{"formula": "clean (111) surface of copper", "case": "surface Cu atom (bonded to H and 9 Cu; level with the adsorbate-free surface's top heavy atom; one of 2 alike) beside the adsorbed product of the step AlHMe2 → AlMe2* + H*, surface coverage 1.14 nm⁻²", "xc": "RPBE ΔSCF on r²SCAN+rVV10 geometries", "remark": "its lab check passed, but had no case like this; the product may have lower forms", "Cu 2p3/2 binding energy (referenced to the Fermi level, calibrated to one measured line) [eV]": 932.70, "ΔBE(Cu 2p3/2) vs. the substrate peak [eV]": -0.11}